Within DFT (r2SCAN), the (0001) surface of Hf6FePb2 (space group P-62m) is found to have a r2SCAN molecular adsorption energy of H2O of -1.13 eV.

Ti3CaO7 (space group No. 62) was studied in DFT (r2SCAN), where its volume equals 13.3 Å^3/atom.

Within the study of doping limits (r²SCAN, against HSE06's band edges), Mg2TeO5 (space group No. 15) is found to have a p-type dopability limit above the valence band edge of 1.37 eV.

A neutral vacancy on the selenium sublattice (V(Se)) in ordered MgTe0.25Se0.75 (space group No. 160) was studied in r²SCAN+rVV10, where its total magnetic moment difference (cell with one vacancy minus perfect cell) equals 0.00 μ_B.